Computed values

Formula  Space group  System  Functional  Remark  Result
MnNi5  C2/m  -  r2SCAN  -  DOS within ~0.2 eV of EF 0.818 states/eV per atom; spin polarization ratio near the Fermi energy -62.92 %; largest on-site spin moment 3.509 μ_B
6R-TaSe2  R3m  +1% uniaxial strain along [11-20]  r2SCAN+D3(BJ)  -  DOS within ~0.2 eV of EF 0.604 states/eV per atom; E(ε) − E(0) 1.001 meV/atom; uniaxial stress σ (positive in tension) 1.430 GPa
HfCoC2  P4/nmm  -  SOGGA  -  DOS within ~0.2 eV of EF 0.437 states/eV per atom
Ni3P2  P-4m2  +3% uniaxial strain along [100]  r2SCAN  -  DOS within ~0.2 eV of EF 0.724 states/eV per atom; E(ε) − E(0) 3.427 meV/atom; uniaxial stress σ (positive in tension) 2.533 GPa
IrCo4Ni2  R3m  -3% biaxial strain in the (0001) plane  r2SCAN  -  DOS within ~0.2 eV of EF 0.887 states/eV per atom; spin polarization ratio near the Fermi energy -56.11 %; largest on-site spin moment 1.906 μ_B; E(ε) − E(0) 37.82 meV/atom; average in-plane normal stress (+ tensile, − compressive) -18.33 GPa
RhCo3  P-6m2  +1% uniaxial strain along [0001], other dimensions held  PBEsol  -  DOS within ~0.2 eV of EF 1.100 states/eV per atom; mean Fermi speed 2.975 10⁵ m/s; spin polarization ratio near the Fermi energy -27.62 %; largest on-site spin moment 1.741 μ_B; E(ε) − E(0) 1.382 meV/atom; uniaxial stress σ (positive in tension) 4.236 GPa
ZrTaMo6  Amm2  -  PBEsol  doubtful  DOS within ~0.2 eV of EF 0.503 states/eV per atom
La3Cu  Imm2  -  PBEsol  -  DOS within ~0.2 eV of EF 1.062 states/eV per atom; mean Fermi speed 2.660 10⁵ m/s; total energy with respect to the Cmcm structure 46.19 meV/atom
Mo2TaSe2Te4  P3m1  on the lattice of Mo2VSe2Te4  r2SCAN+rVV10  -  DOS within ~0.2 eV of EF 0.442 states/eV per atom
Mn4Pd5  I4/mmm  on the lattice of Mn4Co5  HSE03  -  DOS within ~0.2 eV of EF 0.701 states/eV per atom
ZrGe2  I4/mmm  -  OFR2  -  DOS within ~0.2 eV of EF 0.997 states/eV per atom; mean Fermi speed 3.881 10⁵ m/s; total energy with respect to the P6222 structure 196.5 meV/atom
ZrCd2Sb  I-4m2  on the lattice of ZrZn2Sb  r2SCAN  -  DOS within ~0.2 eV of EF 0.344 states/eV per atom; mean Fermi speed 5.430 10⁵ m/s
TiMoMgC  P63mc  on the lattice of TiMoInC  PBEsol  -  DOS within ~0.2 eV of EF 0.730 states/eV per atom
Sr4AgCu3  Pmm2  -1% uniaxial strain along [100]  PBEsol  -  DOS within ~0.2 eV of EF 0.555 states/eV per atom; E(ε) − E(0) 0.269 meV/atom; uniaxial stress σ (positive in tension) -0.290 GPa
Rh8Cu  I4/mmm  -  PBEsol  -  DOS within ~0.2 eV of EF 1.669 states/eV per atom
Sc5Rh4Cu  P4/mmm  +3% shear strain between [100] and [001]  PBEsol  -  DOS within ~0.2 eV of EF 0.434 states/eV per atom; E(ε) − E(0) 2.528 meV/atom; shear stress τ 1.710 GPa